Computed values

Ag substituting on the Cu site at the (211) twin interface in the θ phase CuAl₂ (solute swapped for a Cu atom 0.5 Å from the plane of the boundary, one per 0.74 nm² of boundary area) was studied in r2SCAN (remark: not checked against measurements), where its E_seg relative to a substitutional site in bulk CuAl₂ (negative if bound) equals -0.14 eV.